Computed values

- W on In's site with added H near the interface of amorphous Al2O3 on bixbyite In2O3(001), 3.7 Å into the bixbyite In2O3 from interface 1: HSE06 (remark: one site in one model; shallow levels aren't counted; the passivant doesn't stay bonded at the defect) ground-state defect charge q for ε_F at the valence-band maximum of In2O3 (bixbyite) 4 e, net charge of the most stable defect state when E_F coincides with E_C of bixbyite In2O3 3 e